First-principles data

underdense amorphous InGaZnO₄ of density 5.24 g/cm³, O atom (neighbours Ga at 1.94 Å (which has 5 O), Zn at 1.95 Å (4 O), In at 2.21 Å (5 O), In at 2.33 Å (4 O); 4.62 Å from the defect) at an O vacancy holding two H (charge +1; as one H on metal and a hydroxyl; the missing O was bonded to 1 In, 1 Ga and 1 Zn; nearest metals Ga at 1.7 Å, Zn at 2.0 Å, Zn at 2.9 Å, In at 3.0 Å and In at 3.6 Å) by DFT (r2SCAN) (remark: a learned potential made the glass) => s-channel spin population in the atom's projector augmented-wave sphere 0.007 electrons, p-projected spin density integrated over the atomic PAW sphere 0.042 electrons